DFT results

| crystal | symmetry | system | theory | work function Φ [eV] |
|---|---|---|---|---|
| Cu1 Ir1 | - | film, in (100) orientation,, about 11 Å thick ({111} on the underlying cubic axes), with Ag for the outermost Cu | TASK | 4.80 |
| Cu2 Mg1 Y2 (100) | P4/mbm | 11.4 Å film | DFT-PBEsol | 3.24 |
| Fe2PtPdNi2 | P4/mmm | (101) surface, 5.1 Å film | DFT-PBEsol | 4.71 |
| Ge1 La1 N1 Pd1 (100) | P4/nmm | 5.9 Å film | HISS | 2.98 |